r2SCAN+rVV10 predicts that a surface O atom (bonded to 3 Hf, and to Hf of the adsorbate; 0.4 Å below the adsorbate-free surface's top heavy atom) beside intact adsorbed Hf(NEtMe)4 on pristine (-111) facet of m-HfO<sub>2</sub> (coverage 0.76 per nm²) has a minimum O–Hf bond length of 2.18 Å, a d<sub>max</sub>(O–Hf) of 2.33 Å and a surface–adsorbate O–Hf bond length of 2.39 Å.